First-principles data

CH2CHCH2O* + O* → CH2CHCHO* + OH* on Rh(111); RPBE//rev-vdW-DF2 (remark: not checked against measurements); reaction energy for separately adsorbed reactants and products: -0.26 eV
the reaction acac* + O* → CH3C(O)CC(CH3)O* + OH* on Ir(111), acac: acetylacetonate; RPBE//rev-vdW-DF2 (remark: not checked against measurements); reaction energy for separately adsorbed reactants and products: -0.26 eV
the reaction C2H2* + O* → CHC* + OH* on Ru(10-15); RPBE//rev-vdW-DF2 (remark: not checked against measurements); reaction energy for separately adsorbed reactants and products: -0.21 eV
ScI* → Sc* + I* step on the mixed Al–Sc-terminated Al3Sc(111) slab; optB88-vdW//rev-vdW-DF2 (remark: this method puts whole depositions too far uphill); reaction energy for separately adsorbed reactants and products: 0.87 eV
reaction Ti(C2H5)CpCl2* → TiCpCl2* + C2H5* on Al-terminated γ-TiAl(110); r²SCAN+rVV10//rev-vdW-DF2 (remark: this method puts whole depositions too far uphill; the energy of spin polarization is rev-vdW-DF2's; the slab's lower magnetic state isn't used); reaction energy for separately adsorbed reactants and products: -0.57 eV
MoOF4* dissociation to MoF4* + O* at the (110) surface of molybdenum; r²SCAN+rVV10//rev-vdW-DF2 (remark: this method puts whole depositions too far uphill); reaction energy for separately adsorbed reactants and products: -0.98 eV
splitting of C2H2* into 2 CH* on the silicon-terminated (210) plane of TiSi (b the shortest axis, a the longest); r²SCAN+rVV10//rev-vdW-DF2 (remark: not checked against measurements); reaction energy for separately adsorbed reactants and products: 0.38 eV
Si(100) 2×1 with both atoms of every dimer bearing one H, etch step (*O)(*Si)(*SiH)SiH + H2O2(g) → (*O)(*Si)SiH(OH) + *SiH(OH) (H2O2 breaking the Si-Si dimer bond; O inserted in one of its back bonds), 1.18 nm² cell; rev-vdW-DF2//r²SCAN+rVV10 (remark: not checked against measurements); reaction energy with the separated reactants as the zero of energy: -5.38 eV
reaction Cu(Cp)* → Cu(cyclo[CCHCHCHCH])* + H* on Al-terminated θ-CuAl2(001); r²SCAN+rVV10//rev-vdW-DF2 (remark: this method puts whole depositions too far uphill); reaction energy for separately adsorbed reactants and products: 0.11 eV
bare (100) facet of NiO, etch step *OH + *OH → *O + H2O(g) (H2O forming from OH and a neighbouring OH; once the site has reacted with 2 HCl), 1.38 nm² cell; ωB97M-V//r²SCAN+rVV10 (remark: not checked against measurements; no Hubbard U; the initial surface may have a lower form); ΔE_r for forming the separated products: 1.32 eV; ΔE to the adsorbed final state, prior to desorption: 1.44 eV
CH3CCHC(CH3)O* + O* formation from acetylacetonate (acac*) on Al/Co-terminated CoAl(110), acac: acetylacetonate; optB88-vdW//rev-vdW-DF2 (remark: not checked against measurements); reaction energy for separately adsorbed reactants and products: -0.37 eV
cyclo[CH(SiI2)CHCHCHCH]* → cyclo[CH(SiI)CHCHCHCH]* + I* on Ru/Si-terminated CsCl-type RuSi(110); r²SCAN+rVV10//rev-vdW-DF2 (remark: not checked against measurements); reaction energy for separately adsorbed reactants and products: -0.37 eV
bare W(110), reaction [C5H7O2]* + Mo(NtBu)2(NMe2)2 → NMe2* + [C5H7O2]Mo(NtBu)2(NMe2)* (Mo(NtBu)2(NMe2)2 = bis(tert-butylimido)bis(dimethylamido)molybdenum) at a full inhibitor layer of acetylacetone (enol) (bound by Hacac → C5H7O2* + ½ H2; 2.7 per nm²), 1.48 nm² cell; r²SCAN+rVV10 (remark: not checked against measurements); ΔE_rxn (separated reactants → adsorbed products): 1.81 eV
scission of chemisorbed PO into adsorbed O and P on C54-TiSi2(111) terminated by Si; optB88-vdW//rev-vdW-DF2 (remark: not checked against measurements); reaction energy for separately adsorbed reactants and products: -0.95 eV
a-HfO2 with a surface OH coverage of 6.7 per nm², reaction O-[C3H9Si]* + HfCp(NMe2)3 → O-Hf(C5H5)(NMe2)2* + [C3H9Si]NMe2 (HfCp(NMe2)3 = (cyclopentadienyl)tris(dimethylamido)hafnium) at a full inhibitor layer of (dimethylamino)trimethylsilane (bound by SiMe3(NMe2) + H* → SiC3H9* + C2H7N; 2.5 per nm²), less one molecule per cell,, 1.19 nm² cell; ωB97M-V//r²SCAN+rVV10 (remark: not checked against measurements; one patch of a glass that a learned potential made; other bonds change too); ΔE_rxn (separated reactants → adsorbed products): -1.20 eV; reaction energy from the separated reactants to the separated products: -0.47 eV
dissociation of adsorbed NH into adsorbed H and N on Si-terminated Mo3Si(110); rev-vdW-DF2 (remark: not checked against measurements); reaction energy for separately adsorbed reactants and products: 0.76 eV
amorphous SiO2 with 4.1 OH per nm², reaction O-H* + O-GaEt2* → (O)2GaEt* + C2H6 (later ligand exchange; following O-H* + GaEt3 → O-GaEt2* + C2H6; the grafted Ga is bonded to one O and one OH of the surface), 1.45 nm² cell; RPBE//r²SCAN+rVV10 (remark: not checked against measurements; one patch of a glass that a learned potential made); ΔE to the non-interacting products (reaction energy): -0.73 eV; energy change of reaction up to the adsorbed products: -0.61 eV; energy of desorption of the gaseous product: -0.12 eV
the reaction SiF3I* → SiF2I* + F* on Si-terminated MnP-type RhSi(011) (axes b < a < c); optB88-vdW//rev-vdW-DF2 (remark: not checked against measurements); reaction energy for separately adsorbed reactants and products: -1.25 eV
2×1-reconstructed Ge(100) with both atoms of each dimer terminated by one H apiece, reaction Ge-H* + GeH4 → Ge-GeH3* + H2, 1.28 nm² cell; optB88-vdW//r²SCAN+rVV10 (remark: not checked against measurements; other bonds change too); ΔE_rxn (separated reactants → adsorbed products): -0.59 eV; reaction energy from the separated reactants to the separated products: -0.54 eV; energy required to desorb the gaseous product: 0.05 eV
amorphous Si2N2O substrate exposing 1.7 NH2, 3.4 OH and 3.4 NH sites per square nanometer, reaction O-H* + SiH3Me → O-SiH2Me* + H2 (SiH3Me = methylsilane), 1.18 nm² cell; r²SCAN+rVV10 (remark: not checked against measurements; its edge-sharing tetrahedra may be unusually reactive; one patch of a glass that a learned potential made; the slab has a lower form); reaction energy from the separated reactants to the separated products: -1.14 eV
the reaction MoO2(HBr)NBr* → MoO2NBr* + HBr* on Mo/N-terminated β-Mo2N(001); rev-vdW-DF2 (remark: this method puts whole depositions too far uphill); reaction energy for separately adsorbed reactants and products: -0.28 eV
OCHC(O)O* + O* → OC(O)CO* + OH* on Cu(111); rev-vdW-DF2 (remark: not checked against measurements); reaction energy for separately adsorbed reactants and products: 0.10 eV
the reaction SiCl3CH3* → CH3* + SiCl3* on Si-terminated NbSi2(10-12); optB88-vdW//rev-vdW-DF2 (remark: not checked against measurements); reaction energy for separately adsorbed reactants and products: -0.44 eV
TiN (100), bare, reaction BuNH2 → C4H10N* + H* (by C-H scission, on the surface's metal atoms; BuNH2 = butylamine), 1.16 nm² cell; r²SCAN+rVV10 (remark: not checked against measurements); ΔE_rxn (separated reactants → adsorbed products): -0.72 eV